Simulation summary

crystal; space group; case; lab value; functional; remark; result
YScAu; Pnma; (010) surface; -; DFT (r2SCAN); -; work function 3.5 eV
platinum rhodium fluoride (PtRhF5); Imma; -; -; DFT (r2SCAN); -; "density 6.04 g/cm³; cohesive energy 3.71 eV/atom"
La-Ti-Sn-Bi compound LaTi3SnBi3; Fmmm; -; -; a learned potential, on slabs that it relaxed and DFT didn't; -; "mean surface energy of the equilibrium shape, from slabs that a learned potential relaxed and DFT didn't 0.90 J/m²; share of the equilibrium shape on its main form of face, from slabs that a learned potential relaxed and DFT didn't 45 %; flatness of the equilibrium shape, from slabs that a learned potential relaxed and DFT didn't 1.96; elongation of the equilibrium shape, from slabs that a learned potential relaxed and DFT didn't 1.01; sphericity of the equilibrium shape, from slabs that a learned potential relaxed and DFT didn't 0.86"
−1%-strained surface terminated by H3C–Si–Si(O)(O)–NH2 dimers; -; -; -; DFT (PBE); -; "strain and crowding energy 0.78 eV per dimer; ionisation energy 3.47 eV"
scheelite-type yttrium vanadate; -; -; YVO4 (I41/amd): band gap = 3.8 eV; DFT (r2SCAN); -; calculated band gap 3.2 eV
NaAlGe2O6; P1; -; -; DFT (r2SCAN); -; net magnetic moment 0.0 μB/atom
PbAs2O6; P-31m; -; -; DFT (r2SCAN); -; volume 13 Å³/atom
La-Mg-Ni compound La2MgNi2; P4/mbm; point defect H_i; -; DFT (r2SCAN); -; "binding energy of one added H atom 0.70 eV; volume that one added H atom takes up -1.5 Å³; change of the cell's net moment with one H atom added 0.00 μB"
titanium silver oxide (Ti2Ag2O); P-3m1; -; -; DFT (r2SCAN); -; net magnetic moment 0.0 μB/atom
Ca3GeO4Cl2; Pnma; -; -; DD-r2SCANH with spin-orbit coupling; -; calculated band gap 7.7 eV
CsKSi2H6; R-3m; -; -; hybrid DFT (HSE06); -; calculated least direct gap 3.36 eV
Al2O3: α-Al2O3 with 1 C and 1 N added, and 1 Al and 2 O removed, structure 27291f; -; -; -; PBEsol; -; energy from the start -1.02 eV
TmRhSb; Pnma; -; -; DFT (PBEsol); -; volume 20 Å³/atom
La-Co-Cu compound LaCoCu; P-6m2; -; -; DFT (PBE); -; "density 7.21 g/cm³; energy above competing phases 119 meV/atom; cohesive energy 4.29 eV/atom; states at Fermi level 0.83 per eV per atom"
MgSiI4; P2/c; -; -; r2SCAN+rVV10; -; "density 4.52 g/cm³; energy above competing phases 159 meV/atom; cohesive energy 2.70 eV/atom"
Li3Zn2SbO6; C2/m; -; -; DFT (r2SCAN); -; "density 5.32 g/cm³; energy above competing phases 13 meV/atom; cohesive energy 4.15 eV/atom"
ZrSe4I; Cmc21; -; -; optB86b-vdW; -; volume 29 Å³/atom
Ca-Ni-Ag compound Ca3Ni8Ag; Cm; -; -; DFT (r2SCAN); -; volume 15 Å³/atom
Si: silicon with 1 B and 1 Sn added, and 3 Si removed, in charge state −1, structure 41ab1e; -; -; -; PBEsol; -; energy from the start 0.05 eV
SrSi4O9; P-6c2; -; -; DFT (PBEsol); -; net magnetic moment 0.0 μB/atom
distrontium cerium oxide; Pbam; -; -; r2SCAN+U; -; net magnetic moment 0.0 μB/atom
Ba3GeO; Pm-3m; -; -; DFT (PBE); -; volume 32 Å³/atom
rubidium strontium palladium germanide (Rb3Sr2Pd6Ge6); I4/mmm; -; -; r2SCAN+rVV10; -; formation energy -0.5 eV/atom
bismuth zinc titanate(110) slab; I4mm; -; -; HSE06, with the vacuum from r2SCAN+rVV10; -; "ionisation energy by HSE06 6.04 eV; electron affinity by HSE06 at the most stable face 3.31 eV"
CsCl-type YCd(110) slab; -; -; -; DFT (PBE); -; surface energy 0.9 J/m2
lead niobium sulfide (PbNbS2); P63/mmc; (0001) face; -; DFT (r2SCAN); -; surface energy 0.4 J/m2
calcium carbodiimide; R-3m; -; -; r2SCAN+U, at the excited state's structure; -; depth of Eu²⁺'s 5d level below the conduction band 0.59 eV
ZIF built from Zn nodes and linkers having H in position 2 and Br in positions 4 and 5; -; -; -; r2SCAN-D4; -; largest sphere that fits 8.61 Å
Ti-Co-Ga compound TiCoGa5; P4/nmm; -; -; DFT (r2SCAN); the magnetic order is undecided; "largest atomic moment 0.35 μB; magnetisation 0.00 T; size of the spin polarisation at Fermi level 0.0 %; lead of parallel spins over the best other order -1 meV per magnetic atom"
BaY2Au3Ge3; P-3m1; -; -; DFT (PBE); -; net magnetic moment 0.0 μB/atom
copper aluminum tin selenide (CuAlSnSe4); I-4; -; CuAlSnSe4 (tetragonal): band gap = 1.9 eV; hybrid DFT (HSE06); -; calculated band gap 1.6 eV
Li3TcO5; P-1; (001) surface; -; r2SCAN+rVV10; -; "semilocal ionisation energy 7.57 eV; semilocal electron affinity 5.82 eV"